First-principles data

When a (110)-oriented PdRh₄Mg₅ surface (P4/mmm, #123) (6.6 Å thick film) is calculated with MS1 (remark: doubtful), the density of states within about 0.2 eV of the Fermi level is 0.636 states/eV per atom.
When Al2ZnO4 (Fd-3m) is measured, a = 8.086 Å (spinel, X-ray diffraction). We ran DFT-r2SCAN on gahnite (Al₂ZnO₄) and found that its lattice constant a is 8.081 Å.
We ran DFT-r2SCAN on the point defect Cᵢ× in Al₇Ni₄Co₃ (Pm, #6) (28-atom cell, chemical potentials of the pure elements) and found that its formation energy is 3.0 eV.
We ran DFT-r2SCAN on Au₃Pt₂Fe (Cm, #8) and found that its density of states within about 0.4 eV of the Fermi level is 0.613 states/eV per atom, its spin polarisation near the Fermi level is -43.69 %, its largest spin moment on one atom is 3.361 μB and its energy of mixing from FePt5 and FeAu5 in the C2/m structure is 23.16 meV/atom.
When ZnO (P63mc) is measured, the ionisation energy is 7.92 eV. We ran optB86b-vdW on a (100)-oriented ZnO surface (Pbca, #61) (8.2 Å thick film) and found that its ionization potential is 5.7 eV.
We ran DFT-r2SCAN on the (10-10) surface of LaRh2 (P63/mmc) (9.3 Å film) and found that its mean distance to the nearest neighbour is 2.780 Å, its distance between the film's outermost nuclei is 7.851 Å and its shortest distance between two atoms is 2.592 Å.
When the point defect V_S× (site 4 of 7) in ordered MoS₁.₇₅Te₀.₂₅ (P3m1, #156) (calculated in a cell of 36 atoms) is calculated with HSE06+D3(BJ), the calculated widest gap near the Fermi level is 0.230 eV and the calculated gap between filled and empty levels is 0.044 eV.
We ran SevenNet-0 (machine-learned potential) on MoSc₂Si₂ (P4/mbm, #127) and found that its volume is 17 Å³ per atom.
When VTaN (Cm, #8) is calculated with DFT-PBEsol, the volume is 12 Å³ per atom.
When the point defect Te_Se (site 3 of 4) in SiSe₂ (P2₁/c, #14) (1 of 32 replaced) is calculated with r2SCAN+D3(BJ), the substitution energy is 0.7 eV.
We ran r2SCAN+rVV10 on the point defect Al_Pb (site 2 of 3) in TiHf₃Pb₄O₁₂ (Pm, #6) (doped with 12.5% aluminum) and found that its net spin moment of the cell is 1 μB and its largest spin moment on one atom is 0.679 μB.
We ran MACE-MPA-0 (machine-learned potential) on a neutral Rh vacancy in Fe2Ir9Rh (P4/mmm) (48-atom cell, from the pure elements) and found that its formation energy is 1.9 eV.
We ran DFT-PBEsol on a (010)-oriented ScLa₃O₆ surface (Amm2, #38) (4.7 Å thick film) (remark: doubtful: the cell's symmetry or starting geometry may have kept it from a lower structure) and found that its ionization potential is 3.9 eV.
We ran optB88-vdW on a (010)-oriented PdTa₂ surface (Fmmm, #69) (12.8 Å thick film) and found that its density of states within about 0.2 eV of the Fermi level is 0.840 states/eV per atom.
We ran PET-OMat-S (machine-learned potential) on Pb₅SnSeTe₂S₃ (Pm, #6) and found that its formation energy is -0.4 eV per atom.
When a (101̄0)-oriented ordered Ba₀.₅Sr₀.₅ surface (P3̄m1, #164) (3.7 Å thick film) is calculated with WC, the work function is 2.4 eV.
We ran optB88-vdW on a (110)-oriented AlCu₂Ta surface (P4/mmm, #123) (4.0 Å thick film) and found that its work function is 4.2 eV.
When Ga substituting for Cd (site 2 of 2) in Cd2ZnSe3 (P3m1) (1 in 8) is calculated with DFT-PBEsol, the substitution energy is 0.7 eV.
When a (010)-oriented ordered PbSe₀.₅Te₀.₅ surface (C2/m, #12) (17.8 Å thick film) is calculated with PET-OMAD-S (machine-learned potential), the surface energy is 0.3 J/m².
When the point defect V_Mg× (13-fold site) in GaMg₂ (P31m, #157) (54-atom simulation cell, Ga-rich chemical potentials) is calculated with DFT-r2SCAN, the formation energy is 0.8 eV.
When a (010)-oriented Al₄CuAg₂ surface (Imm2, #44) (9.6 Å thick film) is calculated with DFT (LDA) (remark: doubtful: it includes the strain energy of another functional's geometry), the surface energy is 1.3 J/m².
When the point defect Li_Hg in HgCd₂Se₃ (Imm2, #44) (1 of 5 replaced) is calculated with DFT-HSE06, the calculated widest gap near the Fermi level is 1.191 eV and the calculated gap between filled and empty levels is 0.000 eV.
We ran DFT-HSE06 on Fe5Ni (C2/m) (remark: not the ground state) and found that its net magnetic moment is 2.4 μB per atom.
We ran DFT-r2SCAN on the point defect Ge_Sb (site 4 of 6) in Al₃GaIn₂Sb₆ (Pm, #6) (1 of 24 replaced) (remark: doubtful) and found that its substitution energy is 0.9 eV.